First-principles data

DFT (PBEsol) run on orthorhombic Sc3GeTe2 (space group No. 70) finished: enthalpy of formation = -1.2 eV atom⁻¹
r2SCAN meta-GGA run on tetragonal GdZnSn2 (space group No. 129) (remark: doubtful: it includes the strain energy of another functional's geometry) finished: enthalpy of formation = -0.5 eV atom⁻¹
r²SCAN+rVV10 run on In2SnO5 (space group Cmcm) finished: enthalpy of formation = -1.9 eV atom⁻¹
HSE06 hybrid DFT run on hexagonal MgPdGa (space group No. 189) (remark: doubtful: it includes the strain energy of another functional's geometry) finished: enthalpy of formation = -0.7 eV atom⁻¹
PET-OMAD-S (machine-learned potential) run on Au3Ag2In (space group P2/m) (remark: doubtful) finished: enthalpy of formation = -0.1 eV atom⁻¹
PET-OMAD-S (machine-learned potential) run on monoclinic InGa3Al3N7 (space group No. 8) finished: enthalpy of formation = -0.9 eV atom⁻¹
HSE06 hybrid DFT run on triclinic Na4In4AsP3 (space group No. 1) finished: enthalpy of formation = -0.4 eV atom⁻¹
HSE06 hybrid DFT run on monoclinic Cd2Hg2ZnS5 (space group No. 8) finished: enthalpy of formation = -0.6 eV atom⁻¹
DFT (PBEsol) run on rhombohedral MoGeO2 (space group No. 166) finished: enthalpy of formation = -1.3 eV atom⁻¹
PET-MAD-S 1.6 (machine-learned potential) run on orthorhombic BaIr2In5 (space group No. 71) finished: enthalpy of formation = -0.4 eV atom⁻¹
r2SCAN meta-GGA run on tetragonal SrZnIn2Sn (space group No. 107) finished: enthalpy of formation = -0.4 eV atom⁻¹
DFT (PBEsol) run on monoclinic Sr3MgC8 (space group No. 8) finished: enthalpy of formation = 0.2 eV atom⁻¹